Q: What does DFT-r2SCAN give for TaRu3 (P-6m2)?
A: The bandwidth of hyperbolic dispersion is 0.00 eV, the chroma C* is 2, the CIELAB L* is 87.1, the redness (a*) is -1, the colour coordinate b* is -2 and the minimum ħω_p over polarizations is 4.20 eV.

Task: estimate the DFT-r2SCAN result for Na2MgCrF7 (Imma).
Answer: theoretical density 3.16 g/cm³, decomposition energy ΔE$_d$ (compound minus competing phases) -2 meV atom⁻¹ and atomization energy per atom 4.53 eV/atom

Q: What does phonons at Γ and the response to a field (r2SCAN+D4) give for GeTe (Pnma)?
A: The ε$_{static}$ as supplied to AMSET is 21.2 and the effective POP energy is 20 meV.

Task: estimate the DFT-PBEsol result for Ti$_4$NbN$_4$ (I4/m).
Answer: B$_0$ 266 GPa

Task: estimate the r2SCAN, with independent particles result for Sc$_2$HfN$_3$ (P$\bar{3}$m1).
Answer: extinction coefficient k of the film at 365 nm 0.65 and index of refraction of the film at 365 nm 2.62

Q: What does DFT-r2SCAN give for Ti6Sn2O (I4/mmm)?
A: The B$_0$ is 132 GPa.

Q: What does DFT-r2SCAN give for a (101)-oriented surface of MgBe$_2$S$_3$ (Cc)?
A: The surface energy is 0.60 J/m^2.

Q: What does r2SCAN+rVV10 give for Ge$_3$Te$_2$Se (P$\bar{3}$m1)?
A: The theoretical density is 6.21 g/cm³, the decomposition energy ΔE$_d$ (compound minus competing phases) is 64 meV atom⁻¹ and the atomization energy per atom is 3.38 eV/atom.

Q: What does r2SCAN+rVV10 give for a (100)-oriented surface of rock-salt ScN (Fm$\bar{3}$m)?
A: The valence band maximum below the vacuum level is 3.74 eV.

Task: estimate the DFT-r2SCAN result for a (011)-oriented surface of Ca$_3$Cu$_4$Si$_4$ (Immm).
Answer: surface energy 1.15 J/m^2

Task: estimate the DFT-r2SCAN result for HgS (P6$_3$mc).
Answer: total magnetic moment per atom 0.00 Bohr magnetons per atom

Q: What does r2SCAN+rVV10 give for HfZr$_2$Sb$_4$ (I$\bar{4}$2d)?
A: The atomic volume is 23.6 A^3/atom.

Q: What does r2SCAN+U give for Mg$_{30}$ZnNiO$_{32}$ (P4/mmm) (remark: the magnetic order is undecided)?
A: The total magnetic moment per atom is 0.03 Bohr magnetons per atom.

Task: estimate the r2SCAN+rVV10 result for CsErZnTe$_3$ (Cmcm).
Answer: elastic shear modulus 15 GPa and E-modulus 38 GPa

Q: What does AMSET without the carriers' screening of phonons (r2SCAN's bands fitted to HSE06's, with spin-orbit coupling) give for Pb$_3$SnTe$_4$ (R$\bar{3}$m) (temperature: 600, bands: hse06, carriers: holes, doping: 19)?
A: The fraction of hole scattering due to polar phonons in the pure crystal at 600 K is 93 %, the intrinsic hole–polar-phonon scattering rate at 600 K is 74.6 per ps, the AMSET electrical conductivity at 600 K for a hole concentration of 10¹⁹ cm⁻³ is 301 S/cm and the Seebeck coefficient calculated with AMSET at 600 K and a hole concentration of 10¹⁹ cm⁻³ is 238 μV/K.

Q: What does r2SCAN with independent particles and G0W0's gap give for Ga4SnSb2Se (I-42m)?
A: The polarization-dependent absorption edge shift is 0.15 eV, the independent-particle electronic dielectric constant is 14.60, the photovoltaic efficiency limit for an absorber thickness of 30 nm is 5.19 % and the abs. coeff. (589 nm) is 39.90 per μm.